Calculated properties

LiSbO2 in P4/nmm by r2SCAN -> calculated band gap 1.40 eV
L12 UAl3, uniaxial [001] strain of +2.25%, laterally clamped by PBEsol (remark: not the ground state; without LO-TO splitting) -> top zone-centre optical mode 280 cm^-1
Fe4Co2PdNi in P4mm, at 6 GPa by PBEsol -> cell parameter a 2.642 angstrom, unit-cell parameter c 12.85 angstrom, density 9.374 g/cc, mean distance to the closest neighbouring atom 2.434 angstrom, shortest Fe nearest-neighbour distance 2.367 angstrom, maximum distance from Fe to its first-shell neighbors 3.002 angstrom
InBi4Se7 in P-3m1, -2% equibiaxial strain in (0001) by rVV10 -> strain energy 4.466 meV atom⁻¹, average in-plane stress (tensile positive) -1.244 GPa